r²SCAN+rVV10 predicts that a single Sb adatom at an A step (with a square microfacet) of Ag(111) has a d(Ag)_min at the bottom of the step of 2.80 Å, a Bader atomic charge at the step foot of -0.02 e and a magnitude of the Hirshfeld spin moment at the step's foot of 0.00 μ_B.